Calculated properties

r2SCAN+rVV10//rev-vdW-DF2 run on Ru(C₂H₅)(a) → Ru(C₂H₄)(a) + H(a) on the Ru(10-11) facet (remark: this method puts whole depositions too far uphill) finished: reaction energy for separately adsorbed reactants and products = -0.42 eV